When Hf5Cd4Al (space group P4/mmm, tetragonal) is calculated with mBEEF, the calculated energy gap is 0.00 eV.

We ran MACE-MPA-0 (machine-learned potential) on Sr2MnReO6 (space group Fm-3m) (at 16 GPa) and found that its V/N is 12.1 Å3/atom.

We ran GGA-PBEsol on MnPd4Pt (space group C2/m, monoclinic) (+3% biaxial strain in the (001) plane, other dimensions held) and found that its density of states within about 0.4 eV of the Fermi energy is 1.146 states/eV per atom, its largest atomic spin magnetic moment is 4.025 μB, its E_strain is 34.40 meV per atom and its half-trace of the in-plane stress tensor (compression negative) is 11.48 GPa.

We ran r2SCAN meta-GGA on HfMoNb (space group P4/nmm, tetragonal) and found that its unit cell dimension a is 3.280 angstrom, its length of lattice vector c is 10.25 angstrom, its density ρ is 11.06 g/cm^3, its mean nearest-neighbor separation is 2.791 angstrom and its closest interatomic contact involving molybdenum is 2.768 angstrom.

We ran HSE06 hybrid DFT on Sc4N2Te3 (space group Pnma, orthorhombic) (+1.5% uniaxial strain along [100]) and found that its calculated energy gap is 1.68 eV.

We ran PET-OMAD-S+D3(BJ) (machine-learned potential) on ZnLuAlS4 (space group I-4) and found that its C11 is 113.7 GPa, its C12 is 31.11 GPa, its C13 is 28.26 GPa, its C33 is 33.10 GPa and its C44 is 16.13 GPa.

When Au2CuSn4 (space group C2/m, monoclinic) is calculated with PET-OMAD-S (machine-learned potential), the bulk modulus B is 72 GPa.

We ran GGA-PBEsol on ordered Sr1.5Ca1.5Ge5 (space group C2, monoclinic) and found that its E_form is -0.55 eV/atom.

When HgCoC4N4Se4 (space group I-4) is calculated with r2SCAN meta-GGA (remark: doubtful: it relaxed to a cell whose proportions differ from the given one's by over 8%), the direction-averaged hole mass mh (harmonic mean) is 2.938 m_0 and the largest atomic spin magnetic moment is 2.479 μB.

When α-molybdenum(IV) telluride is calculated with DFT-LDA, the calculated energy gap is 0.74 eV. Measurements on it find a band gap of 1.0 eV (2H).

When MgCd2Te3 (space group C222, orthorhombic) (C222 order with 13% unlike pairs) is calculated with GGA-PBEsol, the E_form is -0.45 eV/atom.

When ordered Ti1.5Zr0.5InC (space group P-3m1, trigonal) is calculated with MS-PBEl (remark: doubtful: it includes the strain energy of another functional's geometry), the E_form is -0.73 eV/atom.